First-principles data

Q: What does LDA give for Pb3CdSeTe3 in Pmmm (-1.2% uniaxial strain along [010]) (remark: doubtful)?
A: The strain energy is 1.789 meV atom⁻¹.

Task: estimate the MACE-MPA-0 (machine-learned potential) result for Ti₃CuAl₂ in P2/m (-1% biaxial strain parallel to (001)).
Answer: strain energy 2.608 meV atom⁻¹ and half-trace of the in-plane stress tensor (compression negative) -2.727 GPa

Task: estimate the PBE result for a sheet of TlBr (thallium bromide) (biaxially strained in plane by +1.6%).
Answer: strain energy 2.097 meV atom⁻¹ and mean in-plane 2D stress (positive = tensile) 0.380 N/m

Q: What does PBE give for KTaO3 in Pm-3m (+2.4% biaxial strain in the (111) plane, other dimensions held)?
A: The strain energy is 19.60 meV atom⁻¹ and the half-trace of the in-plane stress tensor (compression negative) is 9.683 GPa.

Q: What does PET-OMat-S (machine-learned potential) give for HFeSe₂ in Pnnm (-1% biaxial strain parallel to (001))?
A: The strain energy is 2.450 meV atom⁻¹ and the half-trace of the in-plane stress tensor (compression negative) is -2.869 GPa.

Task: estimate the PW91 result for Pb₃Se₂Te in P-3m1 (+1.5% biaxial strain parallel to (0001)).
Answer: strain energy 2.835 meV atom⁻¹ and half-trace of the in-plane stress tensor (compression negative) 0.957 GPa

Task: estimate the GFN1-xTB (tight binding) result for ordered GaP₀.₇₅As₀.₂₅ in P-4m2 ((001)-plane biaxial strain: -2.4%, cell clamped out of plane).
Answer: strain energy 12.59 meV atom⁻¹ and half-trace of the in-plane stress tensor (compression negative) -3.767 GPa

Task: estimate the rigid-ion Morse (force field) result for ZrO₂ (zirconia) in P4₂/nmc (-1% biaxial strain parallel to (001)) (remark: doubtful).
Answer: strain energy 5.264 meV atom⁻¹ and half-trace of the in-plane stress tensor (compression negative) -7.798 GPa

Q: What does MACE-MPA-0 (machine-learned potential) give for TiWRuAl₂ in I4mm (+2% [100] uniaxial strain, lateral dimensions fixed)?
A: The strain energy is 5.231 meV atom⁻¹ and the tension-positive uniaxial stress is 5.496 GPa.

Task: estimate the PET-OMat-S (machine-learned potential) result for fluorite-type nickel disilicide (ε_[001] = +1.2%, uniaxial).
Answer: strain energy 0.476 meV atom⁻¹ and tension-positive uniaxial stress 0.935 GPa

Task: estimate the PET-MAD-S 1.6 (machine-learned potential) result for SnSiGe8C2 in Cm (+0.8% biaxial strain in the (010) plane).
Answer: strain energy 1.436 meV atom⁻¹ and half-trace of the in-plane stress tensor (compression negative) 1.440 GPa

Task: estimate the PET-MAD-S 1.6 (machine-learned potential) result for WC-type niobium nitride (under +0.75% shear between [0001] and [1-100]).
Answer: strain energy 0.321 meV atom⁻¹ and shear stress σs 1.424 GPa

Task: estimate the PET-OMat-S (machine-learned potential) result for Na2HgI4 in I-4 (+1% biaxial strain in the (001) plane).
Answer: strain energy 0.208 meV atom⁻¹ and half-trace of the in-plane stress tensor (compression negative) 0.071 GPa

Q: What does SevenNet-0 (machine-learned potential) give for MnFeCo₆ in P4/mmm (+1.6% biaxial strain parallel to (110))?
A: The strain energy is 4.767 meV atom⁻¹ and the half-trace of the in-plane stress tensor (compression negative) is 4.358 GPa.

Task: estimate the PET-MAD-S 1.6 (machine-learned potential) result for half-Heusler TiPtGe in F-43m (+1% biaxial strain in the (111) plane).
Answer: strain energy 3.239 meV atom⁻¹ and half-trace of the in-plane stress tensor (compression negative) 2.864 GPa

Q: What does PBEsol+D3(BJ) give for KCd4P3 in R-3m (-3% biaxial strain in the (0001) plane)?
A: The strain energy is 17.75 meV atom⁻¹ and the half-trace of the in-plane stress tensor (compression negative) is -4.459 GPa.

Q: What does HSE06 give for Ga₂Al₂Sb₃As in R3m ((11-20)-plane biaxial strain: +1%, cell clamped out of plane) (remark: doubtful: it includes the strain energy of another functional's geometry)?
A: The strain energy is 6.351 meV atom⁻¹.

Task: estimate the PET-MAD-S 1.6 (machine-learned potential) result for ordered In₀.₅Al₀.₅N in P3m1 (ε_[0001] = +1.5%, uniaxial).
Answer: strain energy 2.631 meV atom⁻¹ and tension-positive uniaxial stress 4.363 GPa

Task: estimate the PBE result for Sc₂InAlN₄ in P2/m (-2% biaxial strain parallel to (010)).
Answer: strain energy 13.19 meV atom⁻¹ and half-trace of the in-plane stress tensor (compression negative) -9.453 GPa

Q: What does GFN1-xTB (tight binding) give for TiVCN in P4/mmm (+3% [001] uniaxial strain, lateral dimensions fixed)?
A: The strain energy is 10.02 meV atom⁻¹ and the tension-positive uniaxial stress is 10.74 GPa.

Q: What does PET-OMAD-S (machine-learned potential) give for CoNiB₂ in P2₁/m (ε_[001] = -1.6%, uniaxial)?
A: The strain energy is 1.907 meV atom⁻¹ and the tension-positive uniaxial stress is -5.094 GPa.

Q: What does PBE give for Sn₃GeSi₂N₈ in Pm ((100)-plane biaxial strain: +2%, cell clamped out of plane)?
A: The strain energy is 9.798 meV atom⁻¹ and the half-trace of the in-plane stress tensor (compression negative) is 5.787 GPa.

Q: What does MEAM (force field) give for NiCu in Pmmn (+1.5% biaxial strain in the (001) plane, other dimensions held)?
A: The strain energy is 5.771 meV atom⁻¹ and the half-trace of the in-plane stress tensor (compression negative) is 5.192 GPa.

Task: estimate the MACE-MPA-0 (machine-learned potential) result for SnGe₂SiO₈ in Pmmm (+1.5% biaxial strain parallel to (001)).
Answer: strain energy 8.491 meV atom⁻¹ and half-trace of the in-plane stress tensor (compression negative) 8.763 GPa